{"compound": "cubic Ca (111)/hexagonal Ru (0001)", "method": "r²SCAN+rVV10", "W_sep [J/m2]": 2.59, "minimum interfacial distance [Å]": 2.77, "work function of Ca minus that of Ru [eV]": -2.16}
{"compound": "hexagonal MoS₂ (0001) on top of tetragonal Sr₃Ti₂O₇ (001)", "method": "r²SCAN+rVV10 with HSE06 band edges", "ΔE_v (MoS₂ relative to Sr₃Ti₂O₇) [eV]": -0.331, "ΔE_c (MoS₂ relative to Sr₃Ti₂O₇) [eV]": -2.34}